crystal & system & functional & remark & result \\
\hline
amorphous InGaZnO$_{4}$ with a low mass density of 5.24 g cm⁻³ & O atom (bonded to 2 Ga and 1 Zn; 2.63 Å from the defect) at an O vacancy holding one H (charge -1; as H on metal; the missing O was bonded to 2 Ga and 1 Zn; nearest metals Ga at 1.8 Å, Ga at 1.9 Å, Zn at 2.4 Å, Zn at 3.1 Å and Zn at 3.3 Å) & HSE06 on r²SCAN geometries & such values missed their lab check; a learned potential made the glass; metals trap two of the electrons, and in HSE06 such forms are almost never as stable as charge +1 & quadrupole coupling C_Q of ¹⁷O 5.69 MHz \\
a-InGaZnO (In:Ga:Zn = 1:3:2) & O atom (bonded to 2 Ga and 2 Zn; 3.01 Å from the defect) at interstitial H (charge -1; as a hydroxyl; nearest metals Zn at 2.4 Å, In at 2.7 Å, In at 2.8 Å, Ga at 2.8 Å and Ga at 3.0 Å) & LAK on r²SCAN geometries & such values missed their lab check; a learned potential made the glass; it may ionize in a larger cell; metals trap two of the electrons, and in HSE06 such forms are almost never as stable as charge +1 & quadrupole coupling C_Q of ¹⁷O 2.17 MHz \\
a-InGaZnO (In:Ga:Zn = 3:1:2) & O atom (bonded to 2 In and 2 Zn; 3.69 Å from the defect) at an O vacancy (charge +2; the missing O was bonded to 2 In, 1 Ga and 1 Zn; nearest metals In at 2.1 Å, In at 2.3 Å, Ga at 2.4 Å, Zn at 2.9 Å and Ga at 3.3 Å) & r²SCAN & such values missed their lab check; a learned potential made the glass; includes a lasting rearrangement of the glass & quadrupole coupling C_Q of ¹⁷O 2.26 MHz; field-gradient asymmetry η 0.38 \\
a-InGaO (In:Ga = 1:1) & O atom (bonded to 3 In and 1 Ga; 3.58 Å from the defect) at interstitial H (charge -1; as H on metal; nearest metals Ga at 1.7 Å, In at 2.0 Å, Ga at 2.7 Å, In at 3.3 Å and In at 3.3 Å) & r²SCAN & such values missed their lab check; a learned potential made the glass; usually not the lowest form at this charge; the sign means little, as η is near 1 & quadrupole coupling C_Q of ¹⁷O 2.15 MHz; field-gradient asymmetry η 0.96 \\